First-principles data

DFT-PBEsol run on Mg at the Σ7 (321)[-111] symmetric tilt grain boundary in bcc Mo, 1.08 solute atoms per nm² (remark: the same calculation in r2SCAN missed its lab check) finished: segregation energy from its most stable site in bulk Mo (negative if bound) (most stable site) = -0.48 eV